Simulation summary

CaPb2Zr3O9 (P4mm, #99), lattice parameters set to CaPb2Ti3O9 values by GGA-PBEsol => hole mass (harmonic mean over directions) 0.627 m_e
ScGe2SbTe5 (P3m1, #156) by LDA => hole mass (harmonic mean over directions) 0.129 m_e
MnBr2 (manganese bromide) (C2/m, #12), +0.8% biaxial strain parallel to (001) by rVV10 (remark: doubtful) => hole mass (harmonic mean over directions) 1.438 m_e
cubic perovskite silver tantalate, (001) biaxial strain, ε∥ = -3%, ε⊥ = 0 by r²SCAN (remark: doubtful) => hole mass (harmonic mean over directions) 0.899 m_e
Ca2ZrHfO6 (R3m) by GGA-PBE => hole mass (harmonic mean over directions) 1.530 m_e, energy relative to the P4/mmm structure -44.55 meV/atom
KCdF3 (potassium cadmium fluoride) (Pm-3m, #221), lattice parameters set to KZnF3 values by PBEsol+D3(BJ) (remark: doubtful) => hole mass (harmonic mean over directions) 0.787 m_e
W2Mo2S3Se5 (Pm), +2.4% biaxial strain in the (001) plane by LDA => hole mass (harmonic mean over directions) 0.734 m_e
GaB3N2P2 (Cm, #8) by GFN1-xTB (tight binding) => hole mass (harmonic mean over directions) 0.375 m_e, shear modulus (Hill average) 79.81 GPa, Young's modulus (Hill average) 204.9 GPa, Poisson's ratio (Hill average) 0.284, Vickers hardness (empirical estimate) 12.05 GPa
wurtzstannite silver zinc tin sulfide by GGA-PBEsol (remark: doubtful: the gap is so narrow that the bands may be inverted) => hole mass (harmonic mean over directions) 0.177 m_e
chalcostibite copper antimony disulfide, -0.8% biaxial strain parallel to (001) by PBE+D3(BJ) => hole mass (harmonic mean over directions) 2.094 m_e
ordered Sc0.5In0.5N (P4/mmm, #123) by PW91 (remark: doubtful) => hole mass (harmonic mean over directions) 0.525 m_e
Pb3HfTi2O9 (P4/mmm, #123) by GGA-PBE (remark: doubtful) => hole mass (harmonic mean over directions) 0.452 m_e
PbSeO3 (lead selenite), sheet, strained +3% along both in-plane axes by WC => hole mass (harmonic mean over directions) 2.619 m_e
rhombohedral bismuth ferrite, 20 GPa by GGA-PBE => hole mass (harmonic mean over directions) 2.873 m_e, largest spin moment on one atom 3.496 μB; vs observed: BiFeO3 (R3c) at ambient pressure: ordered moment 3.8 μB (for Fe, approximate)
ordered W0.25Mo0.75Te2 (Imm2, #44), -1% biaxial strain parallel to (010) by GGA-PBE => hole mass (harmonic mean over directions) 0.655 m_e
CuAu-ordered Ga0.5Al0.5N (P-4m2, #115) by GGA-PBE => hole mass (harmonic mean over directions) 0.497 m_e